First-principles data

HSE06 (relaxed in HSE06) gives the nitrogen-on-oxygen substitutional defect in amorphous indium-gallium-zinc oxide (In:Ga:Zn molar ratio of 1:3:2) (O site originally coordinated by two Ga at 1.86 and 1.89 Å and one In at 2.19 Å) (remark: a learned potential made the glass; not checked against measurements, and a related check on crystals missed; one site in one model; includes a lasting rearrangement of the glass) an E_CBM - E(+1/0) of 0.82 eV, an E(+1/-1) - E_VBM of 1.57 eV and an E(+1/0) - E_VBM of 2.03 eV.